With LAK + Landauer transport, we obtain for the H impurity in a Σ7 [-111](321) symmetric tilt boundary of BCC W (interstitially segregated, 2.66 solute atoms per square nanometre) (remark: the same calculation in r2SCAN missed its lab check on pure metals' clean boundaries; may not be converged) a specific resistance added to the clean boundary's of -0.050 fΩ m², a specific resistance of 1.32 fΩ m², a mean electron reflection probability of 48.9 % and a Landauer conductance per area of 0.3703 ×10¹⁵ S/m².
Calculations on Ru at the Σ5 (310)[001] symmetric tilt grain boundary in fcc Ir (substituting for Ir, 4.28 solute atoms per nm²) with PBEsol + Landauer transport (remark: the same calculation in r2SCAN missed its lab check on pure metals' clean boundaries; may not be converged) yield a specific resistance added to the clean boundary's of 0.048 fΩ m², a specific resistance of 0.832 fΩ m², a mean electron reflection probability of 63.1 % and a Landauer conductance per area of 0.7586 ×10¹⁵ S/m².